DFT results

PBE gives Ta₂PbSiGe₄ (P4̄2m) a theoretical density of 6.899 g cm⁻³, an average nearest-neighbor distance of 2.519 Å, an a-axis lattice constant of 6.000 Å, a lattice parameter c of 5.935 Å, a mean Pb–neighbor distance (4 nearest neighbors) of 2.865 Å and a mean Ta–neighbor distance (4 nearest neighbors) of 2.547 Å.
PBE predicts that Y₂AlIn₅ (I4/mmm) has a theoretical density of 6.670 g cm⁻³, an average nearest-neighbor distance of 3.240 Å, an a-axis lattice constant of 6.481 Å, a lattice parameter c of 9.233 Å, a mean Al–neighbor distance (12 nearest neighbors) of 3.248 Å and a mean In–neighbor distance (12 nearest neighbors) of 3.248 Å.
PBE gives Cd₆Hg₂MgZnTe₁₀ (Pm) a theoretical density of 5.713 g cm⁻³, an average nearest-neighbor distance of 2.824 Å, an a-axis lattice constant of 8.052 Å, a b lattice parameter of 4.653 Å, a lattice parameter c of 19.13 Å and a conventional unit cell angle β of 98.07 °.
PBE predicts that BaSrTiNbO6 (Pmmm) has a theoretical density of 5.803 g cm⁻³, an average nearest-neighbor distance of 2.185 Å, an a-axis lattice constant of 4.049 Å, a b lattice parameter of 5.705 Å, a lattice parameter c of 5.719 Å and a mean Sr–neighbor distance (12 nearest neighbors) of 2.844 Å.